r²SCAN gives amorphous Si–Al–Y–O (27.3 at.% Si, 4.5 at.% Al, 2.8 at.% Y and 65.5 at.% O) (remark: a learned potential made the glass) a static dielectric constant of 5.01.
r2SCAN+rVV10 predicts that amorphous Sn64In36 oxide (remark: a learned potential made the glass) has a density of 6.604 g/cm³, a Young's modulus of 113 GPa, a mean coordination of the cations of 5.83, a mean bond length of 2.100 Å and a formation energy of -1.75 eV/atom.